Computed values

TiTeSe (space group P-3m1), substrate: Si(111); DFT-r2SCAN; strain ε at the optimal simple lattice match with Si(111): 4.9 %; lattice mismatch strain on Si(111) (best symmetry-preserving match): 4.9 %; epitaxial strain on Si(111) (best simple symmetry-preserving lattice match): 4.9 %; area of the smallest cell lattice-matched to silicon (111) to within 2%: 154 Å²